MACE-MPA-0 (machine-learned potential) run on Fe2Y5 in #15 (remark: without LO-TO splitting) finished: top zone-centre optical mode = 175 1/cm